Computed values

[r²SCAN with semicore states] a-InZnO (In:Zn = 1:3), O atom (bonded to 4 In at 2.12 to 2.63 Å), defect-free, melt-quenched sample 3 (remark: such values missed their lab check; a learned potential made the glass; the sign means little, as η is near 1): quadrupole coupling C_Q of ¹⁷O = 3.32 MHz
[RPBE//rev-vdW-DF2] reaction 5 CoSi(s) + Co(tmeda)Cl2(g) → 3 Co2Si(s) + 1/2 Si3N4(s) + 2 C(s) + 1/2 SiCl4(g) + 4 CH4(g), tmeda: tetramethylethylenediamine (remark: this method missed its lab check, putting depositions too far uphill): electronic reaction energy = -5.00 eV, reaction free energy with each gas at 1 bar (200 °C) = -7.55 eV, reaction free energy with each gas at 1 bar (300 °C) = -7.98 eV, reaction free energy with each gas at 1 bar (400 °C) = -8.42 eV
[TASK on r²SCAN geometries] 4.5×10²⁰ cm⁻³ Bi-doped SiC (polytype 3C, F-43m, Si-site dopant fraction 0.926%), without spin-orbit coupling, periodic arrangement of neutral dopant atoms, undoped bulk r2SCAN cell dimensions (remark: the same calculation in HSE06 missed its lab check): calculated change in the band gap on doping (between the host-like band edges) = -0.004 eV
[LAK + defect scattering theory] Al3Zr [Pm-3m], off-center Cl on the Al site (remark: not checked against measurements): residual resistivity in the dilute limit = 16.5 μΩ cm per at.%
[binary-encounter-Bethe (BEB) theory on Hartree-Fock orbitals with an ωB97M-V threshold] gaseous Zn(NEtMe), name: (ethylmethylamido)zinc (remark: not checked against measurements): total electron-impact ionization cross section at 50 eV = 12.8 Å², total electron-impact ionization cross section at 70 eV = 13.5 Å², total electron-impact ionization cross section at 100 eV = 13.2 Å², total electron-impact ionization cross section at 200 eV = 10.8 Å², total electron-impact ionization cross section at 500 eV = 6.61 Å², total electron-impact ionization cross section at 1000 eV = 4.12 Å²
[PBE0-D3(BJ)/SMD//B3LYP-D4 with no outer waters] the aqueous conversion of [CeCl(H2O)7]²⁺ (dodecahedral, doublet) to [CeCl(H2O)6]²⁺ (capped trigonal prismatic, doublet), balanced by liquid water (remark: not checked against measurements): standard Gibbs energy change at 25 °C = 5.6 kJ/mol
[CCSD(T)//PBE0-D3(BJ)] gas-phase reaction BH2(NEt2) → BH2(NHEt) + C2H4 (remark: not checked against measurements): activation enthalpy at 298 K (one step) = 366.6 kJ/mol
[ωB97M-V/SMD//B3LYP-D4 with 12 explicit outer waters] loss of H⁺ and 2 H2O from [VO2Cl(H2O)3] to form [VO2Cl(OH)]⁻ in water (remark: this method missed its lab check; the method's mean absolute error on like measurements is 1.6 log units): pKa at 25 °C = -0.9, standard Gibbs energy of reaction at 25 °C = -5.2 kJ/mol
[HSE06-D3(BJ)//r²SCAN+rVV10] ZrO2(001) (monoclinic phase, bare surface), etch step *Zr + *OH + HF(g) → *Zr-F + H2O(g) (HF turning OH into H2O; once the site has reacted with 1 HF), 1.07 nm² surface cell (remark: not checked against measurements; a barrierless path may exist; a lower path may exist; the surface is metastable, as it has a lower form): activation barrier (from the adsorbed state) = 0.64 eV, transition-state energy (relative to the separated reactants) = -0.12 eV, reverse barrier (from the adsorbed products) = 0.71 eV
[r²SCAN-D4//PBE0-D3(BJ)] gas-phase reaction CrO2(OiPr)2 → CrO2H(OiPr) + Me2CO (remark: not checked against measurements): activation enthalpy at 298 K (one step) = 196.2 kJ/mol
[r²SCAN on HSE06 geometries] alpha-quartz SiO2 [P3_221], hydrogen interstitial paired with an arsenic-on-silicon substitution, charge -1, spin 1/2, about C1 symmetry, nucleus: As with 3 O at 1.87 to 1.98 Å, part of the defect and with the most spin (remark: this charge is never the stable one; the isotropic part lacks core polarization; in a test radical the isotropic part was over 25% off the all-electron value): isotropic ⁷⁵As hyperfine coupling a = 186 MHz, axial ⁷⁵As hyperfine coupling b (A∥ = a + 2b) = 288 MHz
[r²SCAN+rVV10//rev-vdW-DF2] tailed-C7 adsorbed on Mo(321), tailed-C7: a ring of six bare carbon atoms with a seventh on it (remark: the same calculation in rev-vdW-DF2 missed its lab check): formation energy (against CH4(g) and H2(g)) = 9.85 eV
[scalar-relativistic LDA] an isolated pair of neutral La and Hg atoms, lowest electronic state found, relative to the separate atoms (remark: not checked against measurements): interaction energy (2.6 Å apart) = -0.385 eV, interaction energy (2.8 Å apart) = -0.640 eV, interaction energy (3 Å apart) = -0.652 eV
[rev-vdW-DF2] NH3 adlayer on the Al/Ir-terminated IrAl(110) surface, surface cell area 1.02 nm² (remark: lies above a mixture of thinner and denser layers in rev-vdW-DF2): work function (6.8 per nm²) = 2.63 eV, mean Bader charge per adsorbate (6.8 per nm²) = -0.04 e
[PBEsol on HSE06 geometries] overlayer of HfO2 on (001)-oriented InAs terminated by indium atoms, mean line of the regular O atoms inside the amorphous HfO2 in a stack (remark: one small model of the interface): standard deviation over atoms of the initial-state O 1s shift = 0.28 eV
[transition-state theory on rev-vdW-DF2//r²SCAN+rVV10 (no better than guessing on published processes)] Ru(0001) (clean) vs. a-HfO2 (6.7 OH nm⁻²), initial uptake of (cyclopentadienyl)trimethoxohafnium after the inhibitor bis(dimethylamino)dimethylsilane (100 Pa; a layer with a one-molecule gap in each cell wherever it stays), precursor pressure at the surface 10 Pa (remark: this method missed its lab check on sticking probabilities; first steps on ideal surfaces, not a film's selectivity; one patch of a glass that a learned potential made; this approach missed its lab check on selectivity; uptake on HfO2 may be too high; uptake on Ru(0001) may be too high): log10 of the uptake rate on Ru(0001) over that on HfO2 (150 °C) = -2.2, log10 of the uptake rate on Ru(0001) over that on HfO2 (250 °C) = -2.9, log10 of the uptake rate on Ru(0001) over that on HfO2 (350 °C) = -2.3
[r²SCAN+rVV10] Ir(111), with a quarter layer of O in fcc hollows (2×2), after adsorbing 11.8 Cl per nm², 1.02 nm² surface cell (remark: a rebuilt layer, which a real surface needn't reach; r2SCAN+rVV10's magnetism here may be an artefact): mean Bader charge before the modification (lifted surface Ir bonded to 4 Cl of the added atoms) = -0.06 e, mean Bader charge after the modification (lifted surface Ir bonded to 4 Cl of the added atoms) = 1.39 e
[HSE06 (partly with r²SCAN force constants) + T-matrix and Boltzmann transport] zinc blende Ge0.5Si0.5, bromine-on-germanium substitution, modeled as ordered, q = +1 defects at 1E20/cm³, no phonon scattering by electrons or holes (remark: the same calculation in r2SCAN missed its lab check on dopants that give free carriers; rough, as its electronic state depends on the k-points; the real, disordered material conducts heat much less well; rough, as an atom is too loosely held to be harmonic): lattice thermal conductivity at 300 K (free paths limited by boundaries to 20 nm) = 7.26 W/(m K), lattice thermal conductivity at 300 K (free paths limited by boundaries to 100 nm) = 13.1 W/(m K), lattice thermal conductivity at 300 K (free paths limited by boundaries to 1000 nm) = 20.0 W/(m K)
[HISS] monoclinic HfO2 [P2_1/c], mercury-on-hafnium substitution, total magnetic moment 0 μB for q = 0 and 1 μB for q = -1 (remark: a lower electronic state was found; the host also self-traps holes; such values missed their lab check): vertical photoionization energy (hole release from charge 0) = 6.55 eV
[r²SCAN+rVV10] a free-standing (-111) film of 10 cation layers cut from monoclinic (P21/c) Hf0.5Zr0.5O2, Hf and Zr in alternate planes, bare (remark: the same calculation in HSE06 missed its lab check; the k-mesh can miss a band edge): ionisation energy (from the bulk band edge, face with the higher vacuum level) = 7.25 eV, ionisation energy (from the bulk band edge, face with the lower vacuum level) = 7.20 eV
[HSE06 on r²SCAN geometries] In-Ga-Zn oxide (amorphous, 3:1:1 metal atomic ratio), In atom (bonded to 5 O at 2.09 to 2.28 Å), defect-free, melt-quenched sample 3 (remark: such values missed their lab check, which had only other elements; a learned potential made the glass): quadrupole coupling C_Q of ¹¹⁵In = -145 MHz
[DFT-r2SCAN] In-Ga-Zn oxide (amorphous, 1:1:2 metal atomic ratio), O atom (bonded to 1 In and 3 Zn; 3.42 Å from the defect) at an O vacancy holding one H (charge +1; as H on metal; the missing O was bonded to 1 In, 1 Ga and 2 Zn; nearest metals In at 2.0 Å, Zn at 2.3 Å, Zn at 2.4 Å, Ga at 2.7 Å and Zn at 3.5 Å) (remark: not checked against measurements; a learned potential made the glass; includes a lasting rearrangement of the glass; without the cell's charged background, about 0.2 eV higher per unit of positive charge; with the core hole its sign may differ): initial-state O 1s binding-energy shift (relative to its element's mean in the defect-free film) = 0.16 eV, initial-state O 1s binding-energy shift (relative to the same atom without the defect) = 0.01 eV
[PBE0-D3(BJ) on r²SCAN+rVV10 geometries] borophosphosilicate glass (BPSG) with 3 B and 2 P atoms per 14 Si atoms (Si28B6P4O75 cell), reaction B-O + NH3 → B-NH2 + H-O of one molecule with one B-O bond, for one 1.37 Å B–O bond chosen for a low-energy transition state, attacked B bonded to 3 O, leaving O bonded to 1 B and 1 Si with a bond angle of 144° (remark: not checked against measurements; the glass is a bond-switching model): energy of the molecule beside the bond before it reacts (relative to the free gas and the empty glass) = -0.52 eV
[PBE0-D3(BJ)/SMD//B3LYP-D4 with no outer waters] aqueous conversion of [In(H2O)6]³⁺ (octahedral, singlet) to [In(H2O)7]³⁺ (capped trigonal prismatic, singlet), any H2O consumed or released counted as liquid water (remark: not checked against measurements): standard Gibbs energy change at 25 °C = 21.7 kJ/mol